Simulation summary

Within PBEsol on r²SCAN+rVV10 geometries, Ta/N co-doped BaZrO$_{3}$ perovskite (1 Ta replacing Zr and 1 N replacing O per 8 f.u.) (most favorable arrangement found, cell and ions relaxed, space group P4, referred to pseudo-cubic axes a ≤ b ≤ c) (remark: not checked against measurements; its symmetry isn't settled) is found to have a mean Born effective charge of Ta along a of 6.54 e, a mean Born effective charge of Ta along b of 6.54 e, a mean Born effective charge of Ta along c of 7.28 e, a mean Born effective charge of O along a of -3.03 e, a mean Born effective charge of O along b of -3.03 e and a mean Born effective charge of O along c of -2.90 e.